First-principles data

Compound	Symmetry	Case	Method	Remark	Result
NbCs3O4	Imm2	-1.5% biaxial strain in the (001) plane	DFT (PBEsol)	-	electron effective mass m* 0.53 m_e
NiV	Pm-3m	-	HSE12	-	near-Fermi-level density of states (DOS, window half-width ≈ 0.2 eV) 0.323 states/eV per atom; spin polarisation of the electronic states near the Fermi level 99.98 %; maximum spin magnetic moment on a single atom 1.809 Bohr magnetons
TiCoCsO4	Cm	-	PBE+U	-	lattice parameter along the a axis 11.56 angstrom; cell length b 9.384 angstrom; cell length c 5.768 angstrom; interaxial angle β in the conventional cell 118.5 degrees
Fe4Sr2GeP3	Amm2	-	DFT (PBEsol)	-	ΔH_f -0.76 eV/atom
CoPt2Nb	P4/mmm	-	DFT (PBEsol)	-	volume 14.2 Å³ per atom
Ta2GaC	R-3m	-	HSE12s	-	near-Fermi-level density of states (DOS, window half-width ≈ 0.2 eV) 0.416 states/eV per atom; ⟨v_F⟩ 5.802 10⁵ m/s
HgAg2SiSeTe3	P1	-	DFT (PBEsol)	-	volume 28.9 Å³ per atom
NiCo3Fe4	I4/mmm	-	DFT (PBEsol)	-	volume 11.0 Å³ per atom
Y4BSeS2	Imma	Imma order with 62% unlike pairs	r2SCAN meta-GGA	-	near-Fermi-level density of states (DOS, window half-width ≈ 0.4 eV) 0.308 states/eV per atom; energy difference ΔE with respect to the Cmmm ordered configuration 99.92 meV/atom
Hg2MgS3	P-3m1	-	PET-OMAD-S (machine-learned potential)	-	volume 19.4 Å³ per atom
Ni11Si5	Pm-3m	-	DFT (PBEsol)	without LO-TO splitting	highest Γ-point phonon frequency 394 cm-1
MgCd3S3Te	P3m1	-	PET-OMat-S (machine-learned potential)	-	ΔH_f -0.74 eV/atom